| Formula | Space group | System | Theory | Remark | Result | experiment |
|---|---|---|---|---|---|---|
| Zr3GeO8 | R-3m | - | DFT (PBEsol) | - | hole effective mass m_h* harmonically averaged over directions 1.063 m₀ | - |
| rhombohedral Li6SbBi | R-3m | +0.5% isotropic strain within the (0001) plane | SCAN | - | hole effective mass m_h* harmonically averaged over directions 0.224 m₀; average in-plane stress (tensile positive) 0.533 GPa | - |
| MnP-type iron monoarsenide | - | at 10 GPa | DFT (LDA) | - | maximum local spin moment 0.729 μB | FeAs (MnP type, Pnma) at ambient pressure: ordered moment = 0.51 μB (for Fe, double helix) |
| trigonal vanadium tin telluride (VSnTe4) | P3m1 | magnetic moments reversed on every other (0001) plane | DFT (LDA) | doubtful: it includes the strain energy of another functional's geometry | ΔE with respect to the FM-initialized state -0.06 meV per V atom | - |